r2SCAN on HSE06 geometries run on tetragonal SrTiO3 (I4/mcm), Mo_Ti, charge +1, spin 1/2, about C1 symmetry, nucleus: Mo with 6 O at 1.86 to 2.02 Å, part of the defect and with the most spin (remark: not checked against measurements; some of the distortion may be the host's own) finished: quadrupole coupling constant e²qQ/h of ⁹⁵Mo = 0.61 MHz
PBEsol on HSE06 geometries run on C (Fd-3m), Mo_C, charge 0, spin 1, about Td symmetry, nucleus: Mo with 12 C at 1.86 to 2.59 Å, part of the defect and with the most spin (remark: not checked against measurements) finished: quadrupole coupling constant e²qQ/h of ⁹⁵Mo = 0.00 MHz